- NiSc3I3 (space group P21/m): r2SCAN+rVV10 resistivity times mean free path along worst axis 395 ×10⁻¹⁶ Ω m²
- Pd3AgAu4 (space group C2/m): DFT (r2SCAN) resistivity times mean free path along worst axis 19.5 ×10⁻¹⁶ Ω m²